Computed values

compound; symmetry; case; observed; functional; remark; electron affinity (EA) [eV]
SrCoAsO6; P312; (11-20) surface, 4.9 Å film; -; r²SCAN+rVV10; -; 6.18
NaAsS₂ (001); C2/c, No. 15; film thickness 8.2 Å; -; DFT-PBEsol; -; 4.13
Sn₅S₆ (tin sulfide); C2/m, No. 12; (010) facet, film thickness 11.2 Å; -; HISS; -; 4.14
LaSbP₂ (010); Cm, No. 8; film thickness 15.9 Å; -; hybrid DFT (HSE06); -; 4.30
Al₂Mg₂S₃Te₂; P3̄m1, No. 164; two-dimensional crystal, number of layers: 2; -; SCAN+rVV10; -; 2.90
MgAgInSe₃ (magnesium silver indium selenide); Cm, No. 8; (010) facet, film thickness 6.4 Å; -; LAK; -; 4.00
KAsF₆ (001); C2/m, No. 12; film thickness 8.4 Å; -; HSE12; -; 2.91
SbAsTe3; Pnma; sheet, 1 layer; -; sX-LDA; -; 4.25
CaBi₂S₄ (calcium bismuth sulfide); R3̄m, No. 166; two-dimensional crystal, number of layers: 2; -; PBEsol+D3; -; 4.95
KPbP (potassium lead phosphide); P6₃mc, No. 186; (112̄0) facet, film thickness 6.2 Å; -; HISS; -; 2.97
Sn₂Ge₂S₃Se₅; Pm, No. 6; two-dimensional crystal, number of layers: 3; -; PBEsol+D3(BJ); doubtful; 5.76
Mg2NiBr6; C2/m; sheet, 2 layers; -; DFT (LDA); -; 5.97
BiNbO4; C2/c; (010) surface, 5.6 Å film; -; r²SCAN+D3(BJ)-ATM; -; 4.58
ScInS₃ (scandium indium sulfide); -; two-dimensional crystal; -; DFT (r2SCAN); -; 4.50
ZrSHCl; R3m, No. 160; two-dimensional crystal, thickness 1 layer; -; mBEEF; doubtful; 4.68
MgCdZnTe₃ (magnesium cadmium zinc telluride); -; thin film exposing the (010) face, slab thickness of about 9 Å, indexed in the ordered cell, Te atoms nearest the surface replaced with Se; -; GAM; -; 3.83
RhPCl2; -; As substituting for P in a sheet, 1 in 9; -; HSE03; doubtful; 4.79
Ti₂Se₃ (titanium selenide); P2₁/m, No. 11; (010) facet, film thickness 7.0 Å; -; GAM; -; 4.67
TlOCl; -; iodine incorporated on the chlorine sublattice in a sheet, 1 of 8 replaced; -; WC; doubtful; 5.93
RbCoBiCl6; P312; (11-20) surface, 10.0 Å film; -; hybrid DFT (HSE06); -; 3.62
ScBiTe₃ (scandium bismuth telluride); -; two-dimensional crystal; -; N12; doubtful; 4.17
Cs2AgVS4; Fddd; (010) surface, 17.4 Å film; -; HISS; -; 3.06
SrCaGe (strontium calcium germanide); F4̄3m, No. 216; (110) facet, film thickness 13.0 Å; -; TASK; -; 1.80
Na₂AgAuTe₂ (sodium silver gold telluride); P6̄m2, No. 187; (112̄0) facet, film thickness 9.3 Å; -; DFT (r2SCAN); -; 3.18
Cs2GeI4; I4/mmm; (100) surface, 11.6 Å film; -; HSEsol; -; 3.55
In₂O₃ (indium oxide); R3̄, No. 148; (112̄0) facet, film thickness 5.5 Å; In2O3 (Ia-3): electron affinity = 4.5 eV; hybrid DFT (HSE06); -; 4.92
InSeO3F; P21/m; (010) surface, 10.2 Å film; -; DFT-PBEsol; -; 4.29
Sr₂V₂O₇ (strontium vanadium oxide); -; thin film exposing the (110) face, slab thickness of about 12 Å, indexed in the ordered cell, O atoms nearest the surface replaced with Se; -; DFT-PBEsol; -; 4.17
SrHN (110); Cmcm, No. 63; film thickness 12.0 Å; -; SCAN; -; 1.49
RbLiSnCl₆ (rubidium lithium tin chloride); P312, No. 149; (112̄0) facet, film thickness 9.7 Å; -; DFT (r2SCAN); -; 5.09
MgH₂OCl₂ (001); Pnma, No. 62; film thickness 16.9 Å; -; v2-sregTM; -; 3.64
Li2S; Pnma; (010) surface, 3.8 Å film; -; DFT-PBEsol; -; 1.66